Computed values

DFT-r2SCAN run on FeRuP in P6̄2m, No. 189 finished: shear modulus = 105 GPa, Young's modulus = 275 GPa
DFT-r2SCAN run on SrRu₂As₂ in I4/mmm, No. 139 finished: shear modulus = 43 GPa, Young's modulus = 110 GPa
DFT-r2SCAN run on BaIrSn₂Ge in I4mm, No. 107 finished: shear modulus = 38 GPa, Young's modulus = 96 GPa
DFT-r2SCAN run on Zn₂As₂O₇ in P2₁/c, No. 14 finished: shear modulus = 41 GPa, Young's modulus = 107 GPa
r²SCAN+U run on CrMoO4 in P21/c finished: shear modulus = 114 GPa, Young's modulus = 294 GPa
r²SCAN+rVV10 run on MgB₄ in Pnma, No. 62 finished: shear modulus = 119 GPa, Young's modulus = 289 GPa
r²SCAN+rVV10 run on CsAg₂I₃ in Pnma, No. 62 finished: shear modulus = 6 GPa, Young's modulus = 16 GPa
DFT-r2SCAN run on K2Nb3O6 in P63/mcm finished: shear modulus = 72 GPa, Young's modulus = 181 GPa